r2SCAN predicts that a dilute Ge impurity in orthorhombic FeCo<sub>2</sub>B [Pnma] has a heat of solution of Ge of 0.97 eV, a heat of solution of Ge at saturation of 1.34 eV and a change of volume by one atom of Ge of 1.8 Å³.
r2SCAN0 gives monoclinic Sc<sub>8</sub>TcSi<sub>7</sub>O<sub>28</sub> [Cm] a volume of 12 Å³/atom.
a fit to the RPA's screening (on r2SCAN's bands) predicts that cubic PbCd<sub>6</sub>O<sub>8</sub> [Fm-3m] has an inverse range of the screening of 1.38 Å⁻¹.
r2SCAN gives rhombohedral InGaO<sub>2</sub> [R-3m] a net magnetic moment of 0.0 μB/atom.
r2SCAN gives the (101) face of orthorhombic Ga<sub>4</sub>SnO<sub>7</sub> [Pmn2<sub>1</sub>] (remark: may be polar) a surface energy of 1.0 J/m2.
r2SCAN gives monoclinic AuGe<sub>2</sub>Si<sub>21</sub>O<sub>48</sub> [C2] (remark: the magnetic order is undecided) a net magnetic moment of 0.0 μB/atom.
PBEsol predicts that a dilute Sb impurity in monoclinic NbB<sub>3</sub> [C2/c] has a heat of solution of Sb of 4.54 eV, a heat of solution of Sb at saturation of 4.54 eV and a change of volume by one atom of Sb of 7.3 Å³.
r2SCAN predicts that rhombohedral Ba<sub>7</sub>Sr<sub>8</sub>NbO<sub>16</sub> [R-3m] has a largest atomic moment of 1.45 μB, a magnetisation of 0.00 T and a lead of parallel spins over the best other order of -35 meV per magnetic atom.